Calculated properties

With harmonic transition-state theory on optB88-vdW//rev-vdW-DF2, we obtain for the surface reaction CH$_2$C(ads) → CH$_2$(ads) + C(ads) on Si-terminated IrSi(011) (lattice constants b < a < c) (remark: the same calculation in rev-vdW-DF2 missed its lab check on barriers; the barrier may be too low, as DFT didn't follow the whole path) a log10 of the forward rate constant in s⁻¹ (200 °C) of -7.6, a log10 of the forward rate constant in s⁻¹ (300 °C) of -4.0, a log10 of the forward rate constant in s⁻¹ (400 °C) of -1.4 and a log10 of the backward rate constant in s⁻¹ (300 °C, per site at unit coverages) of 6.9.